Calculated properties

* cubic TiN (Fm$\bar{3}$m), W diffusion by exchange with a vacancy, on Ti's site, paired with a vacancy of Ti: r²SCAN (remark: this method missed its lab check) activation energy of diffusion at a fixed vacancy concentration 4.16 eV
* gas-phase reaction Ru(C6H6)(dmbd) → Ru(C6H6) + dmbd, dmbd: 2,3-dimethylbutadiene: PBE0-D3(BJ) min. d(Ru-C) to the dissociating ligand, reactant structure 2.128 Å, longest Ru-C(leaving ligand) distance in the reactant geometry 2.138 Å, total Wiberg-Mayer bond index to the leaving ligand 1.97, net charge on the dissociating ligand in the undissociated reactant from Bader analysis -0.43 e, bond snapping energy (electronic, unrelaxed fragments) 554 kJ/mol
* clean (10$\bar{1}$0) surface of GaN, reaction AlCH3(g) → AlCH3* (adsorption of a growth species), 1.32 nm² cell: HSE06-D3(BJ)//r2SCAN+rVV10 (remark: not checked against measurements) adsorption energy E$_{ads}$ (negative if bound) -3.37 eV
* gaseous SnMe3Ph, name: trimethyl(phenyl)tin: ωB97M-V//ωB97X-D3(BJ) (remark: not checked against measurements; the ion is at best metastable) EA (adiabatic) -0.61 eV, vertical electron detachment energy of the anion 0.70 eV
* perovskite SrTiO3 with 1 Ba for Sr in 4 formula units, stress-free, space group Pm: r2SCAN+rVV10 (remark: not checked against measurements; a lower form of the perovskite cell exists) O character of the VBM 0.99, Ti character of the CBM 0.93
* In2O3 (Ia-3) with Cl on 4.17% of the O sites (1.9×10²¹ cm⁻³), periodic array of neutral dopants, at the undoped r2SCAN lattice, no spin-orbit coupling: r²SCAN (remark: not checked against measurements) Fermi level position above the conduction band edge of the undoped host in the rigid-band approximation (RBA) at the same electron count 1.691 eV, DOS(E$_{F}$) of the pristine host under equivalent rigid-band electron doping 2.4e+21 per eV per cm³
* the gas-phase dissociation VMe3 → VMe2 + CH3: B2GP-PLYP-D3(BJ)//ωB97X-D3(BJ) (remark: not checked against measurements) bond cleavage energy at 0 K 2.22 eV
* gas-phase dissociative electron attachment e⁻ + ZrMe2 → ZrMe + CH3⁻: PBE0-D3(BJ)//ωB97X-D3(BJ) (remark: not checked against measurements; a ground state's spin is unsure) E$_{th}$ (thermochemical, 0 K) 3.14 eV